Crystal & Case & Method & Remark & Specific resistance added to the clean boundary's [fΩ m²] & Specific resistance [fΩ m²] & Mean electron reflection probability [%] & Landauer conductance per area [×10¹⁵ S/m²] \\
\hline
C at the Σ = 9 (114)[1-10] symmetric tilt grain boundary in bcc W & interstitial solute, 1.17×10¹⁴ atoms/cm² & LAK + Landauer transport & the same calculation in r2SCAN missed its lab check on pure metals' clean boundaries; may not be converged & 0.020 & 1.57 & 54.6 & 0.3482 \\
interstitial H at the (101) twin boundary of C54-TiSi2 & 2.49 solute atoms per nm², axes named a < b < c & r²SCAN + Landauer transport & this method missed its lab check on pure metals' clean boundaries; the solute hardly binds there; the solute's site lies off the boundary plane; may not be converged & 0.21 & 1.19 & 43.4 & 0.3643 \\
CsCl-type RuAl Σ3 (112)[1-10] symmetric tilt boundary with Al replacing Ru & solute coverage 4.59 atoms/nm² & LAK + Landauer transport & the same calculation in r2SCAN missed its lab check on pure metals' clean boundaries; the solute changed the boundary's structure; may not be converged & 1.22 & 1.92 & 72.4 & 0.3768 \\
O at the [1-10]-tilt Σ3 (112) coherent twin boundary in body-centered cubic Mo & interstitial solute, 8.22×10¹⁴ atoms/cm² & LAK + Landauer transport & the same calculation in r2SCAN missed its lab check on pure metals' clean boundaries; may not be converged & 0.591 & 1.27 & 59.4 & 0.4683 \\
Al at the Σ27 (115)[1-10] symmetric tilt grain boundary in fcc Cu & sitting substitutionally on Cu positions, solute excess counted as 1.0 solute atoms per nm² & LAK + Landauer transport & the same calculation in r2SCAN missed its lab check on pure metals' clean boundaries; may depend on the cell's size; may not be converged; the boundary changed form in its last relaxation & 0.015 & 0.140 & 13.6 & 0.9735 \\
S substituting for Co at the Σ5 (310)[001] symmetric tilt grain boundary in fluorite CoSi2 & 1.12 solute atoms per nm² & LAK + Landauer transport & the same calculation in r2SCAN missed its lab check on pure metals' clean boundaries; a lower structure may exist; a lower, rearranged form isn't counted; may not be converged & -0.17 & 2.31 & 64.5 & 0.2795 \\
tungsten incorporated on the nickel sublattice at the Σ5 (310) symmetric tilt grain boundary about [001] in CsCl-type NiAl & solute coverage 3.86 atoms/nm² & PBEsol + Landauer transport & the same calculation in r2SCAN missed its lab check on pure metals' clean boundaries; may not be converged & 0.287 & 0.843 & 45.9 & 0.5443 \\
O at the Σ11 (113)[1-10] symmetric tilt grain boundary in fcc Rh & interstitial, 8.35 solute atoms per nm² & PBEsol + Landauer transport & the same calculation in r2SCAN missed its lab check on pure metals' clean boundaries & 0.268 & 0.470 & 52.4 & 1.115 \\
interstitial B at the (112)[1-10] symmetric tilt grain boundary in C11b MoSi2 & 4.89 solute atoms per nm² & PBEsol + Landauer transport & the same calculation in r2SCAN missed its lab check on pure metals' clean boundaries; the functionals differ widely on the added resistance; may not be converged; sensitive to the cell, as the crystal has few channels & -3.3 & 10.4 & 60.1 & 0.05771 \\
H at the (21-31) twin boundary in hcp Ru & interstitial, 1.07 solute atoms per nm² & LAK + Landauer transport & the same calculation in r2SCAN missed its lab check on pure metals' clean boundaries; may not be converged & 0.001 & 0.780 & 54.2 & 0.6956 \\
P substituting for Al at the Σ11 (113)[1-10] symmetric tilt grain boundary in L12 Al3Sc & solute coverage 0.9 atoms/nm² & PBEsol + Landauer transport & the same calculation in r2SCAN missed its lab check on pure metals' clean boundaries; may not be converged & -0.070 & 1.65 & 48.7 & 0.2950 \\
substitutional Cl (Ni site) at the (111) twin boundary of NiSi in the MnP structure & solute coverage 0.88 atoms/nm² & PBEsol + Landauer transport & the same calculation in r2SCAN missed its lab check on pure metals' clean boundaries; may not be converged & 0.050 & 1.52 & 48.6 & 0.3197 \\